| compound | space group | case | method | remark | result |
|---|---|---|---|---|---|
| ruthenium | P6₃/mmc | solute Co on the (0001) surface, unreconstructed stepped (01-19) surface, terraces averaging 10.5 Å in width between alternating A- and B-type steps, substitutional Co on an edge Ru site of the A-type step (close-packed, square microfacet), 1 Co per 8.1 Å of step length | DFT-PBEsol | - | local magnetic moment on Co 1.3 μB |
| W(CO)6 adsorbed on bare monoclinic HfO2(001) | - | coverage 0.95 per nm², intact | RPBE-D3//r2SCAN+rVV10 | not checked against measurements; the surface is metastable, as it has a lower form; a bond of the surface opens | Ead (negative values indicate attraction to the surface) -1.29 eV |